When LaBi (Fm-3m) (on the lattice of LaSb) is calculated with PET-MAD-S 1.6 (machine-learned potential), the shear modulus (Hill average) is 25.83 GPa, the Young's modulus (Hill average) is 65.14 GPa, the elastic constant C11 is 119.0 GPa, the elastic constant C12 is 8.57 GPa and the elastic constant C44 is 14.68 GPa.